Simulation summary

formula	system	method	remark	result
a-Al₂O₃ with an OH site density of 7.2 sites/nm²	reaction SiMe2(nBu)(NMe2) → SiMe2(nBu)* + NMe2* (SiMe2(nBu)(NMe2) = butyl(dimethylamino)dimethylsilane), slab cell with a surface area of 2.22 nm²	optB88-vdW//r2SCAN+rVV10	r2SCAN+rVV10 missed its lab check on barriers; one patch of a glass that a learned potential made; the slab has a lower form	barrier height measured from the adsorbed state 1.54 eV; transition-state energy relative to the separated reactants -0.06 eV
α-cristobalite SiO₂ cut along the (101) plane and hydroxylated to 4.9 Q³ Si–OH groups per nm²	etch step (*O)3SiF + H2S(g) → (*O)2SiF(SH) + *OH (H2S breaking the Si-O back bond), 1.63 nm² slab model	HSE06-D3(BJ)//r2SCAN+rVV10 with a ωB97M-V cluster correction	r2SCAN+rVV10 missed its lab check on barriers	barrier height ΔE‡ above the adsorbed pre-reaction complex 2.08 eV; transition-state energy relative to the separated reactants 1.59 eV; reverse activation energy 0.43 eV
β-Si3N4(0001) with 6.0 NH2 and 6.0 NH per nm²	reaction N-H* + WF6 → N-WF5* + HF (first ligand exchange), 1.50 nm² cell	rev-vdW-DF2//r2SCAN+rVV10	r2SCAN+rVV10 missed its lab check on barriers; other bonds change too	ΔE‡ (from the adsorbed state) 0.92 eV; transition-state energy relative to the separated reactants 0.11 eV; E_b,rev referenced to the adsorbed products 0.62 eV; energetic span δE, max(E_j − E_i) with state j after state i, desorption included 0.92 eV
otherwise hydrogen-covered (0001̄) face of 4H-SiC	reaction CH3* + H* → CH2* + H2(g) (elimination from an adsorbed fragment; the group's H leaves with the other site's H) at two neighbouring top atoms (C-CH3 and C-H), lateral cell size 0.98 nm²	rev-vdW-DF2//r2SCAN+rVV10	not checked against measurements	activation energy 3.98 eV; reverse activation barrier E_a,r with respect to the adsorbed products 0.08 eV